Within DFT-r2SCAN, Ca2IrPt3Si4 (space group #115) is found to have a formation energy of -1.02 eV/atom.

Within DFT-r2SCAN, Y2Al2Ge2C (space group I4/mmm) is found to have a formation energy of -0.61 eV/atom.